Calculations on a (112)-oriented surface of La₄CoSn₈ intermetallic in Pmm2 with DFT (r2SCAN) yield a surface formation energy of 0.83 J/m2.
With the RPA on formation and cohesion (on r2SCAN's orbitals), we obtain for Pt₇Sn intermetallic in Fm-3m a RPA cohesive energy of 5.52 eV/atom.
With G0W0@r2SCAN, we obtain for InAsF₆ in R-3 (start: r²SCAN) a minimum direct G0W0 band gap (r2SCAN starting point) of 7.39 eV and a minimum direct gap minus fundamental gap from G0W0 on top of r2SCAN of 0.15 eV.
Calculations on ScIn(BO3)2 in R-3 (gap: HSE06, wavelength: 589, thickness: 500) with an independent-particle absorption spectrum (r2SCAN, shifted to HSE06's gap) yield a calculated absorption onset relative to the band gap of 0.33 eV, a n(589 nm) of 1.84 and a double refraction for 589 nm light of 0.073.
With an optimally tuned hybrid (PBE-based, with a spin-orbit correction), we obtain for pirquitasite (Ag₂ZnSnS₄) in I-4 a calculated energy difference ΔE_g between the smallest direct and fundamental band gaps using the optimally tuned (OT) hybrid of 0.00 eV.
With DFT (r2SCAN), we obtain for orthorhombic Ni₂Ge an average formation energy E_f for a vacancy set of 0.55 eV.
Calculations on 6H-Ba₃Cr₂MoO₉ with DFT (r2SCAN) yield a mean atomic volume of 13.1 Å^3/atom.
With DFT (r2SCAN), we obtain for MoSi2-type Hf₂Cu in I4/mmm an enthalpy of formation of -0.15 eV/atom.
With hybrid DFT (HSE06), we obtain for La2HfO5 in Pnma a magnetization M of 0.00 μ_B/atom.
Calculations on a (110)-oriented surface of calcium magnesium zinc sulfide CaMg₃Zn₁₂S₁₆ in I-43m with DFT (r2SCAN) yield a surface formation energy of 0.52 J/m2.
Calculations on Pb₈Zr₄Ti₃SiO₂₄ in I4mm with r2SCANh yield an enthalpy of formation of -2.56 eV/atom.
Calculations on a (20-1)-oriented surface of hafnium copper germanide Hf₂CuGe₂ in C2/m with DFT (r2SCAN) yield a work function Φ of 4.46 eV.
With r2SCAN+U, we obtain for Ca₈La₈Fe₈Sn₇SiO₄₈ in P1 a shear modulus of 81 GPa and a modulus of elasticity in tension of 211 GPa.
With DFT (r2SCAN), we obtain for the yttrium hafnium nitride Y₄HfN₅ in C2/m a mean atomic volume of 13.9 Å^3/atom.
With r2SCAN+rVV10, we obtain for interstitial Cu in wurtzite InP in P63mc (remark: may include the filling of a band) an E_b of one added Cu atom of -1.98 eV.
Calculations on the GaSb₁₅Br₄₈ (010) surface in Cm with r2SCAN+rVV10 yield a surface formation energy of 0.20 J/m2.
Calculations on CaGaSn intermetallic in P6₃/mmc with DFT (r2SCAN) yield a mean atomic volume of 25.6 Å^3/atom.
With HSE06+D3, we obtain for the thulium aluminum sulfide TmAlS₃ in Ama2 a mass density of 4.13 g/cc and an energy relative to the most stable decomposition products of 88 meV atom⁻¹.
Calculations on ScHf5N6 in C2/m (temperature: 1200, phases: crystal) with DFT (r2SCAN) yield a V_cryst (AIMD, 1200 K) of 11.90 Å^3/atom.
With DFT (r2SCAN), we obtain for a (213)-oriented surface of chromium boride Cr₅B₃ in I4/mcm (NM calculation) a work function Φ of 4.71 eV. In experiments on Cr5B3 (I4/mcm), the work function is 2.72 eV (thermionic emission).
Calculations on AgCdGaTe3 in Cc with the study of doping limits (r2SCAN+rVV10, against HSE06's band edges) yield a p-type dopability limit above the valence band edge of 0.08 eV, an n-type dopability limit below the conduction-band minimum (CBM) of 0.37 eV and a lower of the n-type and p-type doping limits of 0.08 eV.
Calculations on the rubidium cadmium germanide RbCdGe in P2₁/c with DFT (r2SCAN) yield a mean atomic volume of 30.3 Å^3/atom.
With DFT (r2SCAN), we obtain for a (101)-oriented surface of scandium hafnium nitride Sc₄HfN₅ in C2/m a work function Φ of 2.29 eV.
Calculations on the Ti₃CSb (130) surface in Cmcm with DFT (r2SCAN) yield a surface formation energy of 1.40 J/m2.